Calculated properties

MACE-MPA-0 (machine-learned potential) run on orthorhombic copper germanium sulfide (Imm2, No. 44), -2.25% uniaxial strain along [010], other dimensions held finished: minimum optical phonon frequency ω_min at the Γ point (imaginary modes negative) = 67.60 cm^-1